DFT results

Within r2SCAN ΔSCF on r2SCAN+rVV10 geometries, an O atom (in C3H9O3Sn; bonded to C and Sn; one of 2 alike) of the adsorbed product of the step O-H* + Sn(OMe)4 → O-Sn(OMe)3* + MeOH on hydroxylated wurtzite ZnO(0001), with 5.6 bridging OH per nm² (coverage 0.92 per nm²) (remark: its lab check passed, but had no case like this; the slab has an unscreened polarization field; the product may have lower forms) is found to have a final-state component of the O 1s CLS (referenced to the substrate line) of 0.98 eV.